When the Si3Ge(112) [diamond structure (110)]/GdGaO3(001) heterojunction is calculated with r²SCAN+rVV10 with HSE06 band edges (remark: 4f levels left out), the valence band lineup (Si3Ge measured from GdGaO3) is 4.16 eV and the conduction band lineup (Si3Ge measured from GdGaO3) is -0.841 eV.
We ran r²SCAN+rVV10 with HSE06 band edges on the La2O2S(0001)/BaTe(100) heterojunction and found that its valence band lineup (La2O2S measured from BaTe) is -1.52 eV and its conduction band lineup (La2O2S measured from BaTe) is 0.518 eV.